DFT results

## w-AlN, Ca substituting for Al paired with S substituting for N, in its lowest form at each charge
DD-r2SCAN results
remark: the pair may not be bound; not checked against measurements
relaxation volume at charge +2, Fermi level at the top of the valence band: 24.3 Å^3
relaxation volume for q = +2, E_F at the CBM: 38.3 Å^3
gradient of formation energy against tensile biaxial strain, (001) plane, charge +2, p-type limit (E_F at VBM): -361 meV/%
lowest slope of formation energy vs. tensile strain among defect orientations, uniaxial stress along [100], charge +2, Fermi level at the valence band maximum: -129 meV/%
max ∂E_form/∂ε for [100] uniaxial stress, tension positive, maximum taken over orientations, charge state q = +2, ε_F = VBM: -128 meV/%

## individual Ir atom on a free-standing 1H-WS2 membrane with a single-atom W vacancy
rev-vdW-DF2 on r2SCAN+rVV10 geometries results
remark: not checked against measurements; leaving the opening costs more
penetration barrier through the sheet from the landing site: 0.09 eV

## Ba-substituted polar orthorhombic Hf0.5Zr0.5O2 with Ba on 3.12% of cation sites and 1.56% of the O sites vacant to compensate it, clamped to the polar phase's (111) plane at -1% biaxial strain, in its own lowest orientation, one quasi-random Zr16Hf15BaO63 cell
r2SCAN meta-GGA results
remark: not checked against measurements
relative energy with respect to the ferroelectric Pca2_1 film: 0.0 meV per formula unit

## the reaction SiH2Cl2* → SiHCl2* + H* on Si-terminated NiSi2(111) precovered with 5.2 CH2CHCH2 per nm², 1.15 nm² cell
harmonic transition-state theory on optB88-vdW//rev-vdW-DF2 results
remark: the same calculation in rev-vdW-DF2 missed its lab check on clean surfaces' barriers; the surface itself rearranges; the layer has a lower arrangement that the search missed; the barrier may be too high, as the path starts above the reactants' lowest state; the layer rearranges into a higher form than its reference, and a lower one may exist; the search may have missed a lower arrangement of the layer
lg(k_fwd/s⁻¹) at 200 °C: -8.6
lg(k_fwd/s⁻¹) at 300 °C: -5.1
lg(k_fwd/s⁻¹) at 400 °C: -2.7
log10 k_b (s⁻¹ per site, unit coverages) at 300 °C: -3.6

## the reaction MoH2(EtCp)2* → MoH2(cyclo[C(CH2CH2)CHCHCHCH])(EtCp)* + H* on Mo(110) precovered with 9.1 O per nm², 1.75 nm² cell
harmonic transition-state theory on r2SCAN+rVV10//rev-vdW-DF2 results
remark: the same calculation in rev-vdW-DF2 missed its lab check on clean surfaces' barriers; may be too fast, as any rise to the separated fragments isn't counted
log10 of the reactive uptake coefficient at 300 °C, excluding site blocking by the layer: 0.0

## amorphous Ga2O3, Ga atom (with a share of the trapped electrons; neighbours O at 1.88, 1.92 and 1.93 Å; nearest metal Ga at 2.78 Å; 1.42 Å from the defect) at an O vacancy (charge 0; the missing O was bonded to 3 Ga; nearest metals Ga at 1.4 Å, Ga at 1.7 Å, Ga at 2.5 Å, Ga at 3.3 Å and Ga at 3.4 Å)
LAK ΔSCF on r2SCAN geometries results
remark: not checked against measurements; a learned potential made the glass
gallium 2p core-level binding energy minus its mean value in the film without defects: -0.34 eV

## IrH(PF3)4* dissociation to Ir(PF3)4* + H* on O/Ir(111) with 5.0 O atoms/nm², 1.61 nm² cell
harmonic transition-state theory on optB88-vdW//rev-vdW-DF2 results
remark: the same calculation in rev-vdW-DF2 missed its lab check on clean surfaces' barriers; a pose with a barely broken bond is lower; an adsorbed state may be short-lived; the saddle is mainly another motion than the bond's breaking
log10 k_b (s⁻¹ per site, unit coverages) at 300 °C: 13.1

## O vacancy in the interfacial region of orthorhombic HfO2(100) on amorphous SiO2, 4.5 Å into the orthorhombic HfO2 from interface 1, at a site bonded to 3 Hf
HISS results
remark: one site in one model; a nearby site is lower; a lower state of another sort isn't counted; the same calculation in HSE06 missed its lab check
trap energy above the o-HfO2 valence band maximum, +2/+1 transition: 4.61 eV

## (101) surface of α-cristobalite SiO2 with 4.9 Q³ silanols/nm², band of the rock of CH3 bonded to Si (mixed with the antisymmetric Si-C stretch of CH3 bonded to Si; the 2nd highest in wavenumber of 3 such; 2 modes per cell) at the reacting site before the step O-SiMe3* + ZrCp(NMe2)3 → O-Zr(C5H5)(NMe2)2* + SiMe3(NMe2) (earlier: SiMe3(NMe2) binds at O-H and loses NMe2 as HNMe2), 1.6 nm² cell
DFT (PBEsol) results
remark: not checked against measurements
out-of-plane IR intensity per cell: 0.1 km/mol

## model of the nitrided SiO2–4H-SiC(11-20) interface, C atom (bonded to 1 H at 1.11 Å and 3 Si at 1.94 to 1.99 Å; bonded to the added H; 6.9 Å into the 4H-SiC from the other interface) at interstitial H (charge +1; 7.3 Å into the 4H-SiC from the interface) in a stack
r2SCAN ΔSCF on HSE06 geometries results
remark: atoms' shifts narrowly missed their lab check; one small model of the interface
C 1s binding energy minus its average over interior sites of the 4H-SiC without the defect: 1.60 eV

## the reaction Al(CH3)2Cl* → Al(CH3)2* + Cl* on Al/Rh-terminated RhAl(110) precovered with 15.8 Rh per nm², 1.01 nm² cell
RPBE//rev-vdW-DF2 results
remark: an adsorbed state may be short-lived; it may split as it lands
forward activation barrier from the adsorbed reactant: 0.16 eV

## H-saturated Si(100)-2×1 (two H per dimer, one on each Si), band of the rock of CH3 bonded to C (mixed with the C-C stretch of CH3 bonded to C; rock of CH2 bonded to C and N; the higher in wavenumber of 2 such; 7 modes per cell) at the reacting site after the step Si-H* + Hf(NEt2)4 → Si-Hf(NEt2)3* + HNEt2, 1.2 nm² cell
r2SCAN+rVV10 results
remark: not checked against measurements; the product may have lower forms
out-of-plane IR intensity per cell: 9.0 km/mol

## a shorted capacitor of wurtzite Al0.67Sc0.33N (0001) between Ti-ended TiN(111) electrodes, 8 cation planes thick, ordered alloy with zigzag chains of the rarer cation, rock-salt TiN strained to fit the film, abrupt single-domain model, with Hf in place of all the outermost cations at its top interface, polarized toward the top interface, at the interface that the polarization points away from
r2SCAN+rVV10 results
remark: not checked against measurements; the electrode is strained by up to 5.6%
N_contacts/A for N(film)–Ti(electrode): 25.3 per nm²
closest N(film)···Ti(electrode) contact: 2.25 Å
average N(film)–Ti(electrode) bond length: 2.31 Å
N_contacts/A for Al(film)–Ti(electrode): 14.5 per nm²
closest Al(film)···Ti(electrode) contact: 2.63 Å
average Al(film)–Ti(electrode) bond length: 2.86 Å

## tetragonal NbAl3 [I4/mmm], D022 structure, in tension along [101], other stresses relaxed
DFT (PBEsol) results
true stress at 1% elongation: 2.52 GPa
true stress at 2.5% elongation: 5.99 GPa
true stress at 5% elongation: 10.9 GPa
true stress at 7.5% elongation: 14.9 GPa
true stress at 10% elongation: 17.9 GPa
true stress at 12.5% elongation: 19.8 GPa

## cluster-model (Si10, H-capped, (111)-like) corner SiH-Si bond under oxidation by H2O2 with HCl in aqueous solution, 3 further explicit waters, etchant at 1 mol/L, its parts already together, one-step oxidation
ωB97M-V/C-PCM//B3LYP-D4 results
remark: this method missed its lab check
Gibbs free energy of the reactant complex relative to the separated reactants at 25 °C: 35.0 kJ/mol
ΔG‡ relative to separated reactants for 2 Si-O bonds forming, Si-Si bond breaking, O-O bond breaking and 2 H transfers, 25 °C: 141.5 kJ/mol
ΔG(separated reactants → product complex) at 25 °C: -441.8 kJ/mol

## amorphous In-Ga oxide (In:Ga = 2:1), In atom (bonded to 5 O at 2.02 to 2.22 Å), defect-free, quenched sample 7
r2SCAN with semicore states results
remark: such values missed their lab check, which had only other elements; a learned potential made the glass
¹¹⁵In NQCC (C_Q): 345 MHz